First-principles data

| formula | symmetry | system | method | result |
|---|---|---|---|---|
| Hf₃P(100) | I-4, tetragonal | film 10.6 angstroms in thickness | HSE06 | D(E) averaged from about 0.2 eV below to about 0.2 eV above E_F 0.472 states/eV per atom |
| Y₆AsSe₅ | C2/m, monoclinic | - | PET-OMAD-S (machine-learned potential) | heat of formation -1.84 eV atom⁻¹ |